Relaxed structures from a DFT study of these cases:
- bis(ethylcyclopentadienyl)ruthenium adsorbed on a full inhibitor layer of aniline (bound by aniline + OH* → C6H6N* + H2O; 3.3 per nm²) on hydroxylated hexagonal La2O3(0001), with 10.0 OH per nm²
- the reaction [C6H6N]* + Ru(EtCp)2 → EtCp* + [C6H6N]Ru(EtCp) (Ru(EtCp)2 = bis(ethylcyclopentadienyl)ruthenium) at a full inhibitor layer of aniline (bound by aniline + OH* → C6H6N* + H2O; 3.3 per nm²) on hydroxylated hexagonal La2O3(0001), with 10.0 OH per nm²
- the reaction O-H* + Ru(EtCp)2 → O-Ru(EtCp)* + EtCpH (Ru(EtCp)2 = bis(ethylcyclopentadienyl)ruthenium) at a full inhibitor layer of aniline (bound by aniline + OH* → C6H6N* + H2O; 3.3 per nm²) on hydroxylated hexagonal La2O3(0001), with 10.0 OH per nm²
- bis(ethylcyclopentadienyl)ruthenium adsorbed on a full inhibitor layer of aniline (bound by aniline + OH* → C6H6N* + H2O; 3.3 per nm²), less one molecule per cell, on hydroxylated hexagonal La2O3(0001), with 10.0 OH per nm²
- the reaction O-H* + Ru(EtCp)2 → O-Ru(EtCp)* + EtCpH (Ru(EtCp)2 = bis(ethylcyclopentadienyl)ruthenium) at a full inhibitor layer of aniline (bound by aniline + OH* → C6H6N* + H2O; 3.3 per nm²), less one molecule per cell, on hydroxylated hexagonal La2O3(0001), with 10.0 OH per nm²
- the reaction [C6H6N]* + Ru(EtCp)2 → EtCp* + [C6H6N]Ru(EtCp) (Ru(EtCp)2 = bis(ethylcyclopentadienyl)ruthenium) at a full inhibitor layer of aniline (bound by aniline + OH* → C6H6N* + H2O; 3.3 per nm²), less one molecule per cell, on hydroxylated hexagonal La2O3(0001), with 10.0 OH per nm²

They can include metastable forms and reference structures, such as a clean host or a free molecule. Learned potentials proposed many of the starting structures, and made any amorphous part.

A slab (C38H50La36N4O56Ru), relaxed in r2SCAN+rVV10 with the first 45 atoms held:
185
Lattice="11.7859 0 0 -5.893 10.2069 0 0 0 35" pbc="T T F"
O 1.963 1.134 6
O 5.891 1.134 6
O 9.82 1.134 6
O -0.001 4.536 6
O 3.927 4.536 6
O 7.856 4.536 6
O -1.966 7.938 6
O 1.963 7.938 6
O 5.891 7.938 6
La -0.001 2.267 6.603
La 3.928 2.267 6.603
La 7.856 2.267 6.603
La -1.965 5.67 6.603
La 1.963 5.67 6.603
La 5.892 5.67 6.603
La -3.93 9.072 6.603
La -0.001 9.072 6.603
La 3.928 9.072 6.603
O 3.926 0 8.106
O 7.855 0 8.106
O 11.784 0 8.106
O 1.962 3.402 8.106
O 5.891 3.402 8.106
O 9.82 3.402 8.106
O -0.002 6.805 8.106
O 3.926 6.805 8.106
O 7.855 6.805 8.106
La 1.96 1.131 9.585
La 5.888 1.131 9.585
La 9.817 1.131 9.585
La -0.005 4.533 9.585
La 3.924 4.533 9.585
La 7.853 4.533 9.585
La -1.969 7.936 9.585
La 1.96 7.936 9.585
La 5.888 7.936 9.585
O -0.004 2.265 10.241
O 3.924 2.265 10.241
O 7.853 2.265 10.241
O -1.968 5.668 10.241
O 1.96 5.668 10.241
O 5.889 5.668 10.241
O -3.933 9.07 10.241
O -0.004 9.07 10.241
O 3.924 9.07 10.241
O 5.898 7.912 11.945
O 5.876 1.047 12.028
O 1.885 1.164 12.026
O 9.89 1.171 12.024
O 3.966 4.577 12.09
O 7.79 4.563 12.1
O -1.905 7.889 12.12
O 0 4.548 12.233
O 1.917 7.926 12.153
La 3.883 2.231 12.671
La 7.872 2.21 12.684
La -2.039 5.628 12.734
La 2.024 5.648 12.741
La 5.879 5.76 12.717
La -3.969 9.084 12.725
La -0.016 9.086 12.691
La 4.015 9.118 12.708
La -0.004 2.24 12.845
O 6.005 9.882 14.143
O 5.85 2.852 14.158
O 4.037 7.215 14.227
O 2.413 3.231 14.295
O 9.346 3.216 14.262
O -4.031 7.145 14.309
O 3.643 0.185 14.354
O 8.129 0.204 14.408
H 5.856 3.674 14.707
O -1.644 5.883 15.094
O 1.636 5.938 15.117
O -0.005 8.728 15.138
O 5.848 5.24 15.309
O 0.006 2.297 15.475
La 2.005 1.221 15.748
La 8.095 4.705 15.727
La 5.879 7.753 15.697
La 2.186 8.14 15.73
La 5.811 0.855 15.754
La 3.624 4.685 15.782
La 9.67 1.448 15.897
La -2.085 8.013 15.926
La -0.014 4.628 16.153
O 4.088 2.436 16.617
O 7.404 2.491 16.571
O 4.311 9.397 16.61
O -4.222 9.197 16.764
O 3.725 6.723 17.126
O -1.936 3.584 17.226
O -1.465 9.926 17.382
H 7.393 2.492 17.541
H 4.023 9.115 17.485
H 4.051 2.346 17.581
N -3.46 6.316 17.635
H 0.168 7.677 17.559
N -0.36 6.825 17.744
H -4.13 9.136 17.724
N 1.916 4.158 17.806
N 1.589 9.768 17.774
H -2.472 6.395 17.903
H 0.589 9.586 17.915
H 0.413 1.981 18.038
H 9.573 3.522 18.147
H 5.821 5.626 18.053
H 3.821 6.838 18.076
H 2.289 5.016 18.219
H -1.864 10.115 18.238
C 1.316 1.963 18.649
C 7.815 0.519 18.706
C 2.126 3.125 18.682
C 7.572 6.677 18.726
H 9.968 0.174 18.773
C 6.223 6.277 18.826
C 0.029 6.414 19.01
C 9.152 0.82 19.076
H 5.778 1.117 19.12
H 1.741 7.718 19.167
C 6.823 1.345 19.311
H -1.628 5.065 19.298
H 0.908 0.01 19.448
C 1.575 0.868 19.472
C 3.188 3.12 19.619
C 1.19 6.914 19.648
H 3.81 4.008 19.7
C -0.694 5.426 19.712
C -3.698 7.45 19.792
H -2.655 7.758 19.759
C 9.465 1.909 19.887
C 5.439 6.63 19.918
H 4.412 6.278 19.984
H 10.507 2.091 20.132
C 7.147 2.439 20.095
C 2.652 0.874 20.351
C 3.437 2.026 20.428
C 8.478 2.757 20.374
H 6.35 3.062 20.49
C -0.241 4.922 20.925
C 1.624 6.409 20.863
C -4.486 7.785 20.881
H 2.866 0.028 20.991
H 8.723 3.618 20.984
C 5.966 7.39 20.957
H 4.256 2.057 21.138
H 0.472 9.231 21.071
H 2.517 6.83 21.314
H -0.82 4.155 21.429
C 0.928 5.392 21.511
H -4.049 8.365 21.685
H 5.361 7.65 21.817
H -1.27 7.389 21.939
C -0.234 9.367 21.877
H 8.474 0.304 22.324
C -1.168 8.388 22.339
H 3.787 9.237 22.449
H 1.279 4.99 22.453
H 10.171 0.713 22.614
H 6.074 1.244 22.583
C 5.505 0.331 22.679
C 9.38 0 22.851
H -3.099 6.399 23.156
H 2.654 7.369 23.438
C -1.911 8.949 23.432
C 4.47 0.076 23.634
H -3.985 8.645 23.818
Ru 0.206 8.887 23.96
C -2.977 6.777 24.173
C 2.077 7.799 24.242
C -3.017 8.299 24.206
H 4.109 0.766 24.382
C 3.244 10.139 24.354
H -2.019 6.414 24.552
H 8.818 0.913 24.72
H 0.691 6.128 24.789
H 8.01 6.352 24.782
C 2.226 9.122 24.767
H 4.188 9.915 24.866
C 1.035 7.137 24.959
H -2.972 8.654 25.24
C 1.266 9.265 25.82
C 0.532 8.045 25.939
H 1.129 10.151 26.421
H -0.257 7.843 26.648

A slab (C38H50La36N4O56Ru), relaxed in r2SCAN+rVV10 with the first 45 atoms held:
185
Lattice="11.7859 0 0 -5.893 10.2069 0 0 0 35" pbc="T T F"
O 1.963 1.134 6
O 5.891 1.134 6
O 9.82 1.134 6
O -0.001 4.536 6
O 3.927 4.536 6
O 7.856 4.536 6
O -1.966 7.938 6
O 1.963 7.938 6
O 5.891 7.938 6
La -0.001 2.267 6.603
La 3.928 2.267 6.603
La 7.856 2.267 6.603
La -1.965 5.67 6.603
La 1.963 5.67 6.603
La 5.892 5.67 6.603
La -3.93 9.072 6.603
La -0.001 9.072 6.603
La 3.928 9.072 6.603
O 3.926 0 8.106
O 7.855 0 8.106
O 11.784 0 8.106
O 1.962 3.402 8.106
O 5.891 3.402 8.106
O 9.82 3.402 8.106
O -0.002 6.805 8.106
O 3.926 6.805 8.106
O 7.855 6.805 8.106
La 1.96 1.131 9.585
La 5.888 1.131 9.585
La 9.817 1.131 9.585
La -0.005 4.533 9.585
La 3.924 4.533 9.585
La 7.853 4.533 9.585
La -1.969 7.936 9.585
La 1.96 7.936 9.585
La 5.888 7.936 9.585
O -0.004 2.265 10.241
O 3.924 2.265 10.241
O 7.853 2.265 10.241
O -1.968 5.668 10.241
O 1.96 5.668 10.241
O 5.889 5.668 10.241
O -3.933 9.07 10.241
O -0.004 9.07 10.241
O 3.924 9.07 10.241
O 5.878 1.045 12.029
O 1.881 1.161 12.022
O 9.893 1.174 12.028
O 5.897 7.913 11.956
O 3.963 4.583 12.089
O 7.796 4.574 12.094
O -1.907 7.882 12.123
O 1.92 7.919 12.145
O -0.002 4.55 12.215
La 3.881 2.229 12.661
La 7.871 2.217 12.678
La 2.018 5.644 12.746
La 5.88 5.754 12.715
La -3.967 9.086 12.724
La -0.012 9.08 12.68
La 4.005 9.119 12.711
La 0 2.249 12.845
La -2.032 5.622 12.75
O 5.841 2.879 14.13
O 4.023 7.212 14.23
O 6.005 9.91 14.155
O 3.639 0.179 14.341
O 2.425 3.213 14.276
O 9.325 3.228 14.258
O -4.008 7.16 14.334
O 8.118 0.2 14.39
H 5.875 3.687 14.697
O -1.626 5.86 15.137
O 1.628 5.902 15.136
O -0.007 8.716 15.113
O 5.868 5.252 15.311
O 0.011 2.352 15.491
La 5.814 0.853 15.694
La 1.991 1.225 15.73
La 5.867 7.76 15.692
La 3.638 4.672 15.76
La 8.11 4.713 15.758
La 2.163 8.114 15.754
La 9.678 1.45 15.868
La -2.085 8.015 15.92
La -0.006 4.659 16.285
O 7.404 2.481 16.518
O 4.099 2.419 16.576
O 4.292 9.402 16.593
O -4.219 9.195 16.762
O 3.741 6.712 17.11
O -1.954 3.529 17.271
O -1.429 9.93 17.366
H 4.063 2.314 17.538
H 7.399 2.464 17.489
H 4.004 9.171 17.481
H 0.134 7.847 17.628
N -3.4 6.328 17.684
N -0.277 6.922 17.745
H -4.125 9.152 17.723
N 2.014 4.143 17.839
N 1.587 9.793 17.769
H 0.572 9.69 17.877
H 5.884 5.551 17.986
H -2.428 6.456 17.985
H 0.415 2.034 18.069
H 3.843 6.84 18.057
H 9.532 3.446 18.184
H -1.813 10.123 18.229
H 2.437 4.975 18.254
C 7.853 0.52 18.708
C 1.333 1.962 18.652
C 2.202 3.082 18.684
C 7.574 6.65 18.745
C 6.236 6.205 18.782
H 5.871 1.344 18.966
C 0.145 6.473 18.987
H 4.041 10.126 18.962
C 9.182 0.669 19.181
C 6.919 1.462 19.23
H -1.411 4.995 19.185
H 1.755 7.89 19.229
H 0.848 0.017 19.423
C 1.559 0.839 19.446
C 3.293 2.998 19.586
C -0.501 5.391 19.621
H 3.965 3.85 19.665
C 1.267 7.019 19.658
C 5.39 6.529 19.837
C -3.773 7.43 19.841
H 4.374 6.142 19.857
H -2.74 7.77 19.858
C 9.555 1.728 20.006
C 7.304 2.529 20.023
C 2.66 0.769 20.291
H 10.588 1.792 20.334
H 6.557 3.247 20.346
C 3.512 1.874 20.362
C 8.638 2.696 20.403
C -0.005 4.839 20.797
C 1.739 6.469 20.838
C 5.837 7.31 20.896
C 7.161 7.745 20.888
H -3.047 10.109 20.91
H 4.36 1.84 21.035
H 8.935 3.532 21.024
H -0.518 3.993 21.241
H 2.597 6.928 21.321
C 1.127 5.356 21.412
H 0.844 9.658 21.36
H -0.856 7.576 21.541
H 5.175 7.558 21.716
H -4.252 8.343 21.712
C 0.006 9.584 22.039
C -0.903 8.484 22.125
H 1.513 4.918 22.324
H 5.803 2.415 22.498
H 3.012 9.948 22.742
C 5.521 0.366 23.008
H 7.252 1.587 23.003
C -1.854 8.786 23.148
C 6.186 1.689 23.228
H 10.361 0.476 23.432
H 4.315 8.931 23.363
H -2.66 8.146 23.474
C 3.762 9.857 23.532
H 2.606 7.226 23.598
C -1.533 10.071 23.687
Ru 0.134 8.713 24.033
C 1.951 7.563 24.386
H 3.827 0.364 24.481
C 5.992 2.262 24.627
H 0.495 5.871 24.566
H 6.553 3.189 24.746
H 4.941 2.486 24.821
C 0.834 6.839 24.903
C 3.107 9.858 24.908
H 8.561 0.633 25.111
C 2.051 8.812 25.082
H 6.327 1.551 25.384
H 3.88 9.71 25.674
C 0.235 7.632 25.926
C 0.983 8.844 26.036
H -0.634 7.366 26.51
H 0.783 9.651 26.725

A slab (C38H50La36N4O56Ru), relaxed in r2SCAN+rVV10 with the first 45 atoms held:
185
Lattice="11.7859 0 0 -5.893 10.2069 0 0 0 35" pbc="T T F"
O 1.963 1.134 6
O 5.891 1.134 6
O 9.82 1.134 6
O -0.001 4.536 6
O 3.927 4.536 6
O 7.856 4.536 6
O -1.966 7.938 6
O 1.963 7.938 6
O 5.891 7.938 6
La -0.001 2.267 6.603
La 3.928 2.267 6.603
La 7.856 2.267 6.603
La -1.965 5.67 6.603
La 1.963 5.67 6.603
La 5.892 5.67 6.603
La -3.93 9.072 6.603
La -0.001 9.072 6.603
La 3.928 9.072 6.603
O 3.926 0 8.106
O 7.855 0 8.106
O 11.784 0 8.106
O 1.962 3.402 8.106
O 5.891 3.402 8.106
O 9.82 3.402 8.106
O -0.002 6.805 8.106
O 3.926 6.805 8.106
O 7.855 6.805 8.106
La 1.96 1.131 9.585
La 5.888 1.131 9.585
La 9.817 1.131 9.585
La -0.005 4.533 9.585
La 3.924 4.533 9.585
La 7.853 4.533 9.585
La -1.969 7.936 9.585
La 1.96 7.936 9.585
La 5.888 7.936 9.585
O -0.004 2.265 10.241
O 3.924 2.265 10.241
O 7.853 2.265 10.241
O -1.968 5.668 10.241
O 1.96 5.668 10.241
O 5.889 5.668 10.241
O -3.933 9.07 10.241
O -0.004 9.07 10.241
O 3.924 9.07 10.241
O 5.875 1.046 12.028
O 1.883 1.16 12.021
O 9.895 1.174 12.031
O 5.896 7.917 11.955
O 3.962 4.581 12.094
O 7.792 4.57 12.093
O -1.9 7.88 12.122
O 1.925 7.924 12.149
O -0.004 4.549 12.219
La 3.88 2.228 12.664
La 7.868 2.213 12.681
La -2.039 5.623 12.747
La 2.017 5.645 12.745
La 5.88 5.757 12.715
La -3.959 9.08 12.719
La -0.011 9.082 12.684
La 4.009 9.12 12.71
La 0.001 2.251 12.842
O 5.838 2.866 14.147
O 4.033 7.225 14.23
O 6.049 9.91 14.166
O 3.642 0.164 14.34
O 2.403 3.208 14.272
O 9.299 3.221 14.276
O -4.01 7.138 14.317
O 8.119 0.21 14.395
H 5.868 3.685 14.699
O -1.62 5.863 15.123
O 1.64 5.905 15.13
O 0.004 8.718 15.119
O 5.854 5.244 15.307
O -0.018 2.342 15.49
La 5.806 0.854 15.716
La 1.951 1.194 15.701
La 5.879 7.747 15.696
La 2.177 8.115 15.748
La 3.63 4.656 15.767
La 8.1 4.713 15.752
La 9.645 1.454 15.896
La -2.075 8.011 15.914
La -0.006 4.655 16.26
O 4.052 2.386 16.581
O 7.362 2.505 16.583
O 4.321 9.398 16.586
O -4.201 9.185 16.773
O 3.755 6.716 17.106
O -1.961 3.56 17.256
O -1.383 9.89 17.391
H 4.028 2.296 17.545
H 4.02 9.125 17.459
H 7.362 2.478 17.552
H 0.112 7.838 17.618
N -3.406 6.322 17.671
N -0.28 6.906 17.738
H -4.122 9.116 17.734
N 1.651 9.821 17.749
N 2.012 4.194 17.834
H 0.645 9.67 17.887
H 0.44 2.064 18.038
H 5.886 5.546 18.036
H -2.43 6.442 17.963
H 3.857 6.83 18.056
H 9.516 3.478 18.166
H -1.828 10.115 18.215
H 2.415 5.034 18.253
C 1.349 2.006 18.638
H 10.052 0.168 18.735
C 7.9 0.532 18.712
C 2.2 3.137 18.684
C 7.581 6.678 18.73
C 6.245 6.231 18.802
C 0.131 6.478 18.991
C 9.244 0.8 19.082
H 5.875 1.143 19.155
H -1.392 4.964 19.176
H 1.708 7.931 19.247
H 0.881 0.054 19.402
C 1.579 0.886 19.434
C 6.923 1.344 19.359
C 3.278 3.072 19.602
C -0.498 5.384 19.623
H 3.937 3.933 19.688
C 1.228 7.055 19.676
C -3.753 7.501 19.789
H -2.72 7.843 19.78
C 9.575 1.842 19.945
H 4.4 6.198 19.908
C 5.415 6.587 19.858
H 10.621 1.998 20.186
C 7.266 2.388 20.202
C 2.668 0.834 20.297
C 3.5 1.952 20.381
C 8.603 2.673 20.488
H 6.481 3 20.636
C -0.007 4.851 20.808
C 7.196 7.849 20.837
C 1.697 6.523 20.866
C 5.876 7.405 20.883
H -3.035 10.177 20.918
H 4.336 1.935 21.071
H 8.868 3.492 21.145
H -0.511 4.001 21.256
C 1.102 5.4 21.438
H 2.538 7.005 21.355
H 0.117 9.697 21.383
H -4.205 8.476 21.633
H -0.987 7.266 21.653
H 5.23 7.675 21.709
C -0.612 9.416 22.13
H -2.745 5.692 22.177
C -1.208 8.125 22.267
H 2.338 10.057 22.251
H 1.479 4.981 22.363
H 9.818 0.544 22.606
H 3.692 9.008 22.672
C 3.22 9.969 22.888
C 4.728 0.059 23.136
H 4.966 1.1 23.296
C -2.632 5.693 23.264
C -2.133 8.165 23.361
H -1.59 5.454 23.489
H 2.408 7.226 23.585
H -4.053 7.271 23.574
H 8.519 4.903 23.671
C -3.012 7.049 23.841
C -2.103 9.496 23.892
Ru -0.125 8.616 24.106
C 1.824 7.661 24.38
C 2.844 10.076 24.36
H 8.29 0.848 24.557
H -2.7 9.856 24.717
C 1.902 9.016 24.835
H -2.982 7.019 24.934
H 3.755 10.03 24.97
H 0.581 5.931 25.068
C 0.853 6.971 25.166
C 0.968 9.15 25.912
C 0.323 7.892 26.117
H 0.798 10.05 26.483
H -0.422 7.674 26.865

A slab (C32H45La36N3O57Ru), relaxed in r2SCAN+rVV10 with the first 45 atoms held:
174
Lattice="11.7859 0 0 -5.893 10.2069 0 0 0 32.5" pbc="T T F"
O 1.963 1.134 6
O 5.891 1.134 6
O 9.82 1.134 6
O -0.001 4.536 6
O 3.927 4.536 6
O 7.856 4.536 6
O -1.966 7.938 6
O 1.963 7.938 6
O 5.891 7.938 6
La -0.001 2.267 6.603
La 3.928 2.267 6.603
La 7.856 2.267 6.603
La -1.965 5.67 6.603
La 1.963 5.67 6.603
La 5.892 5.67 6.603
La -3.93 9.072 6.603
La -0.001 9.072 6.603
La 3.928 9.072 6.603
O 3.926 0 8.106
O 7.855 0 8.106
O 11.784 0 8.106
O 1.962 3.402 8.106
O 5.891 3.402 8.106
O 9.82 3.402 8.106
O -0.002 6.805 8.106
O 3.926 6.805 8.106
O 7.855 6.805 8.106
La 1.96 1.131 9.585
La 5.888 1.131 9.585
La 9.817 1.131 9.585
La -0.005 4.533 9.585
La 3.924 4.533 9.585
La 7.853 4.533 9.585
La -1.969 7.936 9.585
La 1.96 7.936 9.585
La 5.888 7.936 9.585
O -0.004 2.265 10.241
O 3.924 2.265 10.241
O 7.853 2.265 10.241
O -1.968 5.668 10.241
O 1.96 5.668 10.241
O 5.889 5.668 10.241
O -3.933 9.07 10.241
O -0.004 9.07 10.241
O 3.924 9.07 10.241
O 5.895 7.911 11.946
O 5.887 1.064 12.03
O 1.876 1.155 12.031
O 9.888 1.161 12.044
O 3.973 4.562 12.093
O 7.805 4.567 12.097
O -1.917 7.904 12.116
O 1.91 7.929 12.112
O 0.002 4.546 12.265
La 3.883 2.217 12.671
La 7.884 2.224 12.702
La -2.038 5.642 12.734
La 2.045 5.675 12.723
La 5.882 5.757 12.711
La -3.981 9.083 12.732
La -0.011 9.096 12.675
La 3.979 9.087 12.733
La -0.003 2.233 12.848
O 5.847 2.875 14.169
O 4.055 7.091 14.169
O 5.894 9.79 14.161
O 2.434 3.206 14.31
O 9.358 3.243 14.316
O 3.62 0.217 14.372
O -3.995 7.208 14.351
O 8.089 0.305 14.466
H 5.934 3.694 14.716
O -1.636 5.897 15.085
O 1.675 5.902 15.085
O -0.017 8.795 15.061
O 5.949 5.255 15.318
O 0.04 2.23 15.45
La 5.835 7.807 15.637
La 3.708 4.703 15.67
La 5.881 0.887 15.755
La 2.104 1.275 15.826
La 8.164 4.734 15.809
La 9.7 1.412 15.901
La -2.048 8.046 15.917
La 0.018 4.592 16.047
La 1.978 8.023 16.002
O 4.213 2.515 16.627
O 7.484 2.493 16.641
O 4.172 9.316 16.664
O -4.252 9.209 16.759
O 3.684 6.581 17.198
O -0.028 6.927 17.235
O -1.812 3.578 17.299
O -1.54 10.004 17.361
H 4.176 2.416 17.589
H 7.457 2.485 17.61
H 3.952 9.086 17.573
N 1.905 4.029 17.726
H -4.163 9.147 17.719
N -3.289 6.355 17.767
N 1.495 9.734 17.932
H 2.424 4.866 18.002
H 0.346 1.942 18.094
H 6.032 5.417 18.06
H -2.336 6.472 18.122
H 4.002 6.762 18.087
H 0.496 9.545 18.058
H 9.649 3.597 18.206
H 0.075 6.932 18.195
H -1.879 10.202 18.24
C 2.116 3.047 18.644
C 1.248 1.925 18.705
C 7.736 0.508 18.827
C 6.318 6.151 18.811
C 7.616 6.708 18.763
H 9.879 0.118 18.871
C 9.082 0.779 19.193
H 5.721 1.184 19.205
C 6.769 1.369 19.421
H 3.896 3.881 19.549
H -0.246 4.153 19.547
H 0.767 0.05 19.621
C 1.467 0.879 19.592
C 3.206 3.04 19.554
C 5.436 6.457 19.842
C -3.846 7.622 19.795
H -2.862 8.082 19.781
H 4.462 5.974 19.878
C 9.422 1.838 20.029
C -0.147 5.108 20.038
H 2.068 5.447 20.038
C 7.12 2.434 20.236
H 10.467 1.988 20.286
C 1.08 5.798 20.291
C 3.41 1.995 20.439
H 2.136 8.559 20.362
C 2.557 0.893 20.459
C 8.457 2.697 20.543
H -2.26 5.68 20.519
C -1.208 5.917 20.549
H 6.342 3.078 20.635
C 7.058 7.903 20.826
C 0.794 7.037 20.948
C 5.79 7.332 20.863
H 4.254 2.032 21.12
C -0.629 7.102 21.109
H 2.728 0.081 21.153
H 8.735 3.52 21.19
C 1.812 8.077 21.293
H -1.174 7.906 21.582
H -4.429 8.583 21.616
H 2.697 7.577 21.7
H 5.104 7.55 21.67
H 0.488 9.705 21.832
H 3.47 5.111 22.008
Ru 0.112 5.346 22.178
C 1.321 9.143 22.261
H 2.113 9.86 22.48
H 1.663 2.958 22.752
H -1.013 2.765 22.949
C 3.812 4.866 23.016
H 3.907 3.78 23.075
C 1.015 3.675 23.234
H 4.805 5.295 23.16
H 0.984 8.694 23.199
C -0.407 3.574 23.331
C 1.427 4.896 23.864
C -0.886 4.729 24.02
H 2.818 6.484 24.044
C 2.827 5.389 24.054
H -1.917 4.949 24.251
C 0.242 5.541 24.346
H 0.214 6.484 24.872
H 3.171 5.1 25.056

A slab (C32H45La36N3O57Ru), relaxed in r2SCAN+rVV10 with the first 45 atoms held:
174
Lattice="11.7859 0 0 -5.893 10.2069 0 0 0 32.5" pbc="T T F"
O 1.963 1.134 6
O 5.891 1.134 6
O 9.82 1.134 6
O -0.001 4.536 6
O 3.927 4.536 6
O 7.856 4.536 6
O -1.966 7.938 6
O 1.963 7.938 6
O 5.891 7.938 6
La -0.001 2.267 6.603
La 3.928 2.267 6.603
La 7.856 2.267 6.603
La -1.965 5.67 6.603
La 1.963 5.67 6.603
La 5.892 5.67 6.603
La -3.93 9.072 6.603
La -0.001 9.072 6.603
La 3.928 9.072 6.603
O 3.926 0 8.106
O 7.855 0 8.106
O 11.784 0 8.106
O 1.962 3.402 8.106
O 5.891 3.402 8.106
O 9.82 3.402 8.106
O -0.002 6.805 8.106
O 3.926 6.805 8.106
O 7.855 6.805 8.106
La 1.96 1.131 9.585
La 5.888 1.131 9.585
La 9.817 1.131 9.585
La -0.005 4.533 9.585
La 3.924 4.533 9.585
La 7.853 4.533 9.585
La -1.969 7.936 9.585
La 1.96 7.936 9.585
La 5.888 7.936 9.585
O -0.004 2.265 10.241
O 3.924 2.265 10.241
O 7.853 2.265 10.241
O -1.968 5.668 10.241
O 1.96 5.668 10.241
O 5.889 5.668 10.241
O -3.933 9.07 10.241
O -0.004 9.07 10.241
O 3.924 9.07 10.241
O 1.879 1.146 12.023
O 5.874 1.071 12.028
O 5.894 7.913 11.951
O 9.891 1.17 12.055
O 3.963 4.564 12.099
O 7.79 4.562 12.073
O -1.892 7.883 12.11
O 1.933 7.943 12.121
O -0.008 4.547 12.266
La 3.872 2.221 12.672
La 7.865 2.226 12.709
La 2.04 5.674 12.725
La 5.883 5.75 12.719
La -3.946 9.054 12.719
La -0.005 9.102 12.674
La 3.998 9.099 12.729
La 0.01 2.241 12.825
La -2.063 5.636 12.751
O 5.797 2.888 14.183
O 4.059 7.155 14.176
O 6.077 9.807 14.195
O 3.639 0.177 14.343
O 2.363 3.175 14.305
O -3.99 7.103 14.311
O 8.076 0.315 14.43
O 9.23 3.272 14.373
H 5.915 3.708 14.727
O -1.599 5.872 15.097
O 1.718 5.869 15.079
O 0.015 8.78 15.056
O -0.07 2.23 15.431
O 5.903 5.236 15.357
La 5.863 7.771 15.64
La 5.827 0.884 15.741
La 1.936 1.141 15.691
La 3.676 4.626 15.74
La 8.144 4.761 15.866
La 2.049 8.029 15.914
La 9.579 1.444 15.959
La 0.037 4.572 16.049
La -1.975 8.005 15.955
O 4.014 2.365 16.618
O 4.269 9.353 16.576
O 7.357 2.555 16.694
O -4.164 9.13 16.779
O 3.753 6.631 17.149
O 0.046 6.892 17.237
O -1.835 3.598 17.327
O -1.346 9.868 17.439
H 3.971 9.128 17.464
H 4.007 2.304 17.583
H 7.357 2.483 17.661
H -4.101 9.047 17.738
N 1.885 4.222 17.841
N -3.183 6.375 17.836
N 1.674 9.824 17.752
H 0.682 9.606 17.893
H 6.036 5.752 18.025
H 4.033 6.817 18.048
H 0.399 2.059 18.06
H 2.356 5.061 18.18
H -2.221 6.421 18.182
H 0.14 6.866 18.198
H -1.877 10.198 18.172
H 9.704 3.595 18.259
C 1.32 2.017 18.642
H 10.07 0.177 18.712
C 2.144 3.172 18.672
C 7.911 0.487 18.765
C 6.389 6.412 18.816
C 7.754 6.785 18.834
C 9.252 0.744 19.144
H 5.882 1.048 19.231
H 0.918 0.054 19.41
C 1.594 0.905 19.429
H -0.066 4.437 19.392
C 6.926 1.229 19.472
H 2.067 7.612 19.504
H -0.425 8.629 19.457
C 3.245 3.135 19.568
H 3.89 4.008 19.639
H 4.49 6.433 19.832
C 5.52 6.786 19.836
C -3.615 7.573 19.935
H -2.568 7.854 20
C 9.572 1.658 20.144
C 2.7 0.883 20.273
C 3.508 2.018 20.345
H -2.389 5.448 20.349
C 0.151 8.402 20.344
H 10.614 1.806 20.409
C -0.306 4.628 20.427
C 1.474 7.864 20.372
C 7.256 2.141 20.458
C 8.585 2.372 20.809
H 2.912 0.017 20.883
C -1.521 5.179 20.929
C 5.957 7.551 20.912
H 4.356 2.025 21.021
H 6.467 2.687 20.966
C -4.489 7.926 20.95
Ru 0.124 6.516 21.44
H 1.547 3.956 21.478
C 0.555 4.376 21.539
H 8.842 3.079 21.584
C 1.881 7.774 21.736
H 5.277 7.836 21.703
C -0.248 8.647 21.692
H -4.121 8.503 21.792
H -1.197 9.058 22.005
H 2.833 7.408 22.093
C -1.408 5.27 22.35
C 0.82 8.261 22.565
C -0.123 4.769 22.738
H -2.17 5.641 23.021
H 2.292 3.666 23.732
H 2.356 5.426 23.777
C 0.382 4.615 24.139
C 0.863 8.416 24.052
C 1.901 4.549 24.241
H 1.402 9.342 24.292
H -1.093 7.572 24.434
H -1.076 9.335 24.394
H 1.458 7.602 24.476
H -0.049 3.702 24.568
H 0.001 5.442 24.747
C -0.512 8.454 24.708
H 2.221 4.501 25.282
H -0.426 8.49 25.795
